Calculated properties

LAK on r²SCAN geometries run on amorphous In-Ga-O with In:Ga = 1:5, O atom (bonded to 1 In and 2 Ga at 1.84 to 2.15 Å), defect-free, melt-quenched sample 7 (remark: such values missed their lab check; a learned potential made the glass) finished: quadrupole coupling C_Q of ¹⁷O = 5.03 MHz
LDA on r²SCAN+rVV10 geometries run on free-standing (110)-cut membrane of rutile-structured SnO2 (P42/mnm) comprising 6 cationic layers, 2×1 cell, bare, 2 Ga_Sn + 1 V_O per 43 Å² cell, dopants in the second cation layer (remark: not checked against measurements) finished: solution energy (taking up β-Ga2O3 and giving off rutile SnO2) = 0.916 eV per Ga, change on doping in the vacuum-level step (face near the dopants minus far face) = 0.01 eV
r²SCAN with half a core hole run on amorphous Ga-Zn-O with Ga:Zn = 1:1, O atom (neighbours Ga at 1.83 Å (which has 5 O), Zn at 1.96 Å (4 O), Zn at 1.98 Å (4 O)), non-defective cell, melt-quench realization 3, spectrum broadened by 1 eV, photon energies calibrated using the experimental ZnO peak (remark: not checked against measurements; a learned potential made the glass) finished: peak cross-section of the O K-edge absorption (1st of 2 peaks) = 1.22 Mb, peak cross-section of the O K-edge absorption (2nd of 2 peaks) = 1.02 Mb
r²SCAN+rVV10 run on one CH4 molecule on free-standing monolayer h-BN with a ten-atom hole (two fused rings) whose 8 rim atoms each carry one H, the relaxed defect's two sides differ, and one is called the upper, in its physisorption well on the upper side on the way in finished: largest displacement of an atom of the sheet = 0.66 Å, net spin moment = 0.00 μB
LC-ωPBE-D3(BJ)/SMD//B3LYP-D4 with no outer waters run on aqueous conversion of [GeF2(H2O)] (trigonal pyramidal, singlet) to [GeF2(H2O)2] (seesaw, singlet), stoichiometry completed with H₂O(l) (remark: not checked against measurements) finished: standard Gibbs energy change at 25 °C = 18.5 kJ/mol
r²SCAN ΔSCF on r²SCAN+rVV10 geometries run on adsorbate-free Ge(100) with buckled Ge-Ge dimers in a p(2×2) arrangement, O atom (bonded to C, and to Ge of the surface) of intact adsorbed EtCOOH, 0.78 nm⁻² coverage (remark: not checked against measurements) finished: initial-state part of the O 1s shift (relative to O bonded to C in gaseous EtCOOH) = 2.37 eV
rev-vdW-DF2 run on the reaction Ir(hfac)(CO)2* + O* → Ir(CF3C(O)CC(CF3)O)(CO)2* + OH* on Ir(100), hfac: hexafluoroacetylacetonate finished: C-H distance in the transition state (breaking bond) = 1.52 Å, H-O distance in the transition state (forming bond) = 1.20 Å, magnitude of the transition state's imaginary frequency (rigid slab) = 1390 cm-1, net Bader charge on the adsorbate in the transition state = -1.31 e, zero-point correction to the forward barrier = -0.17 eV
TASK run on interstitial H near the interface of Al2O3 on 4H-SiC(0001), 2.5 Å into the 4H-SiC from interface 2, the C face, (000-1), of 4H-SiC against Al2O3, bonded to 1 C + 1 Si at charge +1, bonded to 1 C at charge -1 (remark: one site in one model; the same calculation in HSE06 missed its lab check) finished: effective correlation energy U (charge 0) = -0.08 eV
transition-state theory with Eckart tunneling on ωB97M-V//ωB97X-D3(BJ) run on the gas-phase protolysis MoO2I2 + H2O2 → MoO2(OOH)I + HI (remark: this method missed its lab check on rates) finished: log10 of the reaction probability per collision (100 °C, high-pressure limit) = -11.6, log10 of the reaction probability per collision (200 °C, high-pressure limit) = -10.4, log10 of the reaction probability per collision (300 °C, high-pressure limit) = -9.6, log10 of the reaction probability per collision (400 °C, high-pressure limit) = -8.9
harmonic transition-state theory on RPBE//rev-vdW-DF2 run on reaction MoH2(cyclo[CCHCHCHCH])(Cp)* → MoH2(Cp)* + cyclo[CCHCHCHCH]* on Mo/N-terminated β-Mo2N(001) (remark: an adsorbate's ring lies on the surface, and has nearly left its metal) finished: log10 of the forward rate constant in s⁻¹ (200 °C) = 12.4, log10 of the forward rate constant in s⁻¹ (300 °C) = 12.7, log10 of the forward rate constant in s⁻¹ (400 °C) = 12.8
rev-vdW-DF2 run on SiHCl2 adsorbed on Ni/Si-terminated NiSi(111) precovered with 7.8 Ni per nm², 1.16 nm² cell (remark: this method missed its lab check on clean surfaces; an adsorbed state may be short-lived) finished: formation energy (against HCl(g), SiH4(g) and H2(g)) = -3.45 eV, change in adsorption energy from the clean surface (positive if weaker) = -0.79 eV
CCSD(T)//ωB97X-D3(BJ) run on gas-phase conversion of Hf(OH)3I to Hf(OH)4 via protonolysis by H2O with release of HI (remark: the same calculation in ωB97M-V missed its lab check on activation energies; the saddle lies below the separated products; its basis overbinds saddles with such heavy atoms, so the barrier is probably too low) finished: activation enthalpy at 298 K (from separated reactants, singlet path) = 21.1 kJ/mol
DD-PBE0 on HSE06 geometries run on monoclinic HfO2 [P21/c, #14], Se on the O site, charge +3, spin 1/2, on the O site with 3 Hf at a mean 2.08 Å, about C1 symmetry, nucleus: Hf with 6 O at 2.00 to 2.30 Å and 1 Se at 2.55 Å, 2.55 Å from the atom with the most spin (remark: this charge is never the stable one; the isotropic part lacks core polarization) finished: isotropic ¹⁷⁷Hf hyperfine coupling a = -7.66 MHz, axial ¹⁷⁷Hf hyperfine coupling b (A∥ = a + 2b) = 0.73 MHz
r²SCAN+rVV10 run on glassy LaAlO3, reaction La-O + H2 → La-H + H-O of one molecule with one La-O bond, attack at La in 8-fold O coordination, breaking a typical 2.5 Å bond to O, which has 1 Al and 3 La nearest neighbors and bond angles of 92°, 98° and 104° with that bond (remark: not checked against measurements; a learned potential made the glass; other bonds change too; the search is unsure in glasses with a metal; includes a lasting rearrangement of the glass) finished: energy of the molecule beside the bond before it reacts (relative to the free gas and the empty glass) = 1.01 eV
DD-r²SCAN run on rutile TiO2, vacant O site, spin state with total moment 1 μB for defect charge +1 and 2 μB for defect charge 0 (remark: depends on the cell's size; from an extrapolated curve; such values missed their lab check) finished: relaxation energy (charge 0, from the geometry of charge +1) = 0.74 eV, Huang Rhys factor (charge 0, from the geometry of charge +1) = 18
HSE06-D3(BJ)//r²SCAN+rVV10 run on otherwise clean (110)-oriented GaAs surface, reaction Al(CH3)2* → AlCH3* + CH3(g) (desorption of a radical) at a surface As atom, surface supercell of 1.35 nm² (remark: not checked against measurements) finished: desorption energy = 3.13 eV